First-principles data

Task: estimate the an NMR calculation (GIPAW in r2SCAN-L, calibrated on measured shifts) result for NaCu₂SiS₂F₃ [P4̄] (element: Si).
Answer: average isotropic NMR chemical shift of silicon-29 -67 ppm